Computed values

formula  case  theory  remark  result
F_O in a-InGaZnO$_{4}$ (cooling rate 270 K/ps)  charge -1, as a fluoride ion, with two electrons trapped near it, with F bonded to In at 2.12 Å, In at 2.29 Å  r²SCAN  a learned potential made the glass; in a larger cell the conduction band may take its electrons  highest harmonic vibrational frequency of the defect atoms (host fixed) 382 cm-1; net atomic charge of that F from Bader analysis -0.79 e
amorphous In-Ga-Zn oxide (In:Ga:Zn = 1:3:6)  O atom (bonded to 1 Ga and 3 Zn; 3.03 Å from the defect) at interstitial H (charge -1; as a hydroxyl; nearest metals Zn at 2.4 Å, Zn at 2.4 Å, In at 2.6 Å, Zn at 2.7 Å and Zn at 2.7 Å)  HSE06 on r²SCAN geometries  such values missed their lab check; a learned potential made the glass; metals trap two of the electrons, and in HSE06 such forms are almost never as stable as charge +1  ¹⁷O quadrupolar coupling constant C_Q 2.71 MHz
the reaction C2H5* → C2H4* + H* on Ru(10-11)  -  optB88-vdW//rev-vdW-DF2  the same calculation in rev-vdW-DF2 missed its lab check  activation barrier relative to the adsorbed reactant 0.31 eV
gas-phase dissociative electron attachment e⁻ + SiCl(OMe) → SiCl⁻ + OCH3  -  r²SCAN-D4//ωB97X-D3(BJ)  not checked against measurements  thermodynamic threshold (T = 0 K) 3.18 eV